Calculations on orthorhombic AlGa2AsSb2 (Imm2) with WC yield a frequency of the lowest Γ-point optical mode (negative values denote imaginary frequencies) of 56.02 cm⁻¹. Calculations on tetragonal NbFr2SeCl5 (I4mm) with DFT-PBEsol yield an average volume per atom of 31.8 Å³/atom. With hybrid DFT (HSE06), we obtain for orthorhombic LaPdIn2Si (lanthanum palladium indium silicide) (Imm2) a frequency of the lowest Γ-point optical mode (negative values denote imaginary frequencies) of 38.87 cm⁻¹. With DFT (r2SCAN), we obtain for CdPb4SSe4 (I-4m2) an electron effective mass of 0.78 m₀. Calculations on orthorhombic CaYSi2 (calcium yttrium silicide) (Amm2) with DFT-PBEsol yield a frequency of the lowest Γ-point optical mode (negative values denote imaginary frequencies) of 155.8 cm⁻¹, an EPC constant λ of 0.292 and an electron MFP at 300 K of 6.345 nm. With DFT-PBEsol, we obtain for orthorhombic YWO4 (yttrium tungsten oxide) (Cmmm) a formation energy of -2.69 eV/atom. With PET-OMat-S (machine-learned potential), we obtain for rhombohedral Zn3Mg2SSe4 (R3m) a C44 of 18.18 GPa, a Poisson's ratio (Voigt–Reuss–Hill average) of 0.317, a longitudinal acoustic velocity (polycrystalline average) of 4.494 km s⁻¹, a transverse acoustic velocity vT in polycrystalline form of 2.328 km s⁻¹ and an elastic-constant Debye temperature TD of 268.3 K. With DFT (r2SCAN), we obtain for SrGeAs2O8 (C2/m) (on the lattice of SrGeP2O8) (remark: doubtful: two programs disagree under PBEsol) a ⟨d⟩ from the As site to its 4 NNs of 1.677 angstrom.